Simulation summary

Compound & System & Theory & Remark & Result \\
\hline
GaCl₃ adsorbed on the α-cristobalite SiO₂ (101) surface (4.9 single silanols nm⁻²) & adsorbed without dissociation, 0.61/nm² & r²SCAN+rVV10 & this method missed its lab check; counts from the monomer, though the vapour can be largely dimers & adsorption energy (negative if bound) -1.30 eV \\
CH3CH2I adsorbed on Ni(111) & - & r²SCAN+rVV10//rev-vdW-DF2 & the same calculation in rev-vdW-DF2 missed its lab check & adsorption energy E_ads (negative = bound) -1.18 eV; formation energy relative to CH₄(g), HI(g) and H₂(g) 0.20 eV \\
Ru(acac)3 adsorbed on hydroxylated monoclinic HfO2(-111), with 2.3 terminal OH and 2.3 bridging OH per nm² & coverage 0.57 per nm², intact & r²SCAN+rVV10 & not checked against measurements; partly dissociated, with a bond stretched by over 18% & adsorption energy (negative if bound) -2.29 eV \\
HBr/hydroxylated bixbyite In₂O₃(111), bridging OH density 3.4 nm⁻² & adsorbed without dissociation, 0.56/nm² & rev-vdW-DF2//r²SCAN+rVV10 & not checked against measurements; at best metastable, as a reacted form is lower in r2SCAN+rVV10 & adsorption energy (negative if bound) -0.32 eV \\
1,4-di-tert-butyl-1,4-diazabutadiene adsorbed on hydroxylated α-Al2O3(0001), with 15.3 bridging OH per nm² & adsorbed without dissociation, 0.73/nm² & HSE06-D3//r²SCAN+rVV10 & not checked against measurements & adsorption energy (negative if bound) -1.00 eV \\
HfBr₄/Si(100)-(2×1)-H (one H bonded to each dimer atom) & adsorbed without dissociation, 0.85/nm² & r²SCAN+rVV10 & not checked against measurements & adsorption energy (negative if bound) -0.46 eV \\
SiBr4 adsorbed on Si-terminated tetragonal MoSi2(112) & - & r²SCAN+rVV10//rev-vdW-DF2 & the same calculation in rev-vdW-DF2 missed its lab check & adsorption energy E_ads (negative = bound) -0.56 eV; formation energy relative to HBr(g), SiH₄(g) and H₂(g) -3.69 eV \\
SiHMe(OEt)2 adsorbed on bare Cu(111) & coverage 0.67 per nm², intact & rev-vdW-DF2 & the same calculation in r2SCAN+rVV10 missed its lab check & adsorption energy (negative if bound) -0.88 eV \\
AlMe3 adsorbed on β-Si3N4(0001) with 6.0 NH2 and 6.0 NH per nm² & adsorbed without dissociation, 0.67/nm² & RPBE-D3//r²SCAN+rVV10 & not checked against measurements; counts from the monomer, though the vapour can be largely dimers & adsorption energy (negative if bound) -1.37 eV \\
CH₃CH₂CH₃–ScSi(010) adsorption system (scandium/silicon surface termination, Miller indices in the c < a < b setting) & - & optB88-vdW//rev-vdW-DF2 & the same calculation in rev-vdW-DF2 missed its lab check; the program warned about an electronic state & adsorption energy E_ads (negative = bound) -0.57 eV; E_form using CH₄ gas and H₂ gas as references 0.76 eV \\
InMe3 adsorbed on bare anatase TiO2(101) & adsorbed without dissociation, 0.86/nm² & HSE06-D3//r²SCAN+rVV10 & not checked against measurements & adsorption energy (negative if bound) -1.28 eV \\
BH2N(C(CH3)(NCH3))(CH3) adsorbed on Ru(0001) & - & RPBE//rev-vdW-DF2 & the same calculation in rev-vdW-DF2 missed its lab check & adsorption energy E_ads (negative = bound) -1.33 eV; formation energy ΔE_f with respect to gaseous BH₃, NH₃, CH₄ and H₂ 2.72 eV \\